{"formula": "Sc5O2N3 (010) surface", "sg": "C2/m, No. 12", "xc": "r2SCAN", "E_vac − EF [eV]": 1.5}
{"formula": "Ta3Ni4Si4", "sg": "Immm", "case": "(110) surface, no spin", "xc": "r2SCAN", "E_vac − EF [eV]": 4.8}
{"formula": "Mg2Zr3N5 (10-3) surface", "sg": "C2/m, No. 12", "xc": "r2SCAN", "E_vac − EF [eV]": 2.3}
{"formula": "MgHf5N6", "sg": "C2/m", "case": "(10-1) surface", "xc": "r2SCAN", "E_vac − EF [eV]": 1.8}
{"formula": "Sb9Te (0001) surface", "sg": "P-3m1, No. 164", "xc": "r2SCAN+D4", "E_vac − EF [eV]": 5.1}
{"formula": "D0a Cu3Al (021) surface", "xc": "r2SCAN+rVV10", "E_vac − EF [eV]": 4.8}
{"formula": "Hf7AgGa2 (115) surface", "sg": "P4/mmm, No. 123", "xc": "r2SCAN", "E_vac − EF [eV]": 4.1}
{"formula": "Pt2CuB (10-10) surface", "sg": "P63/mmc, No. 194", "xc": "r2SCAN", "E_vac − EF [eV]": 5.3}
{"formula": "ScPt5Ge", "sg": "P4/mmm", "case": "(001) surface", "xc": "r2SCAN", "E_vac − EF [eV]": 5.1}
{"formula": "CaRhAl (112) surface", "sg": "Pnma, No. 62", "xc": "r2SCAN", "E_vac − EF [eV]": 3.4}
{"formula": "LaMg8 (110) surface", "sg": "I4/mmm, No. 139", "xc": "r2SCAN", "E_vac − EF [eV]": 3.4}
{"formula": "Ti4NiCd4 (001) surface", "sg": "I4/mmm, No. 139", "xc": "r2SCAN", "E_vac − EF [eV]": 4.2}
{"formula": "copper(I) arsenide (Cu3As)", "sg": "I-43d, No. 220", "case": "(100)-oriented surface", "xc": "r2SCAN", "E_vac − EF [eV]": 4.9}
{"formula": "Ba2Ac2GeSe2S (100) surface", "sg": "Pmma, No. 51", "xc": "r2SCAN", "E_vac − EF [eV]": 2.7}
{"formula": "Ti3Al7 (115) surface", "sg": "P-4m2, No. 115", "xc": "r2SCAN", "E_vac − EF [eV]": 4.5}
{"formula": "Ca2Pd6B (111) surface", "sg": "Fm-3m, No. 225", "xc": "r2SCAN", "E_vac − EF [eV]": 3.9}
{"formula": "Ta2Ru3Hg2 (001) surface", "sg": "I4/mmm, No. 139", "xc": "r2SCAN", "E_vac − EF [eV]": 3.7}
{"formula": "ScZr2N4 (110) surface", "sg": "I-42d, No. 122", "xc": "r2SCAN", "E_vac − EF [eV]": 4.6}
{"formula": "Sc2Pt2SnSb (113) surface", "sg": "P-4m2, No. 115", "xc": "r2SCAN", "E_vac − EF [eV]": 4.1}
{"formula": "CoNi7Si8 (100) surface", "sg": "P-1, No. 2", "case": "non-spin-polarized", "xc": "r2SCAN", "E_vac − EF [eV]": 4.7}
{"formula": "Zr4MoC4N", "sg": "P63/mmc", "case": "(21-30) surface", "xc": "r2SCAN", "E_vac − EF [eV]": 3.1}
{"formula": "TiAl2Si (113) surface", "sg": "P42/mmc, No. 131", "xc": "r2SCAN", "E_vac − EF [eV]": 4.1}
{"formula": "SnGe2", "sg": "I41/amd", "case": "(101) surface", "xc": "r2SCAN", "E_vac − EF [eV]": 4.8}
{"formula": "ZrPd6Sn (110) surface", "sg": "Fm-3m, No. 225", "xc": "r2SCAN", "E_vac − EF [eV]": 4.2}